Si(111), with one H on each top Si atom, then modified (added H: 1.7 per nm²), recoil ejection of SiH from the surface, kick along the outward normal to the group SiH as a whole, which has 3 Si-Si bonds to the surface and whose Si lies 1.50 Å below the highest atom, 1.15 nm² cell at 0 K; r2SCAN (remark: Bader's method divides the host's own bonds unreliably); pre-recoil Bader charge Q_B of the Si that receives the kick 0.61 e; mean Bader charge ⟨q_Si⟩ of its bonding partners before the recoil 0.63 e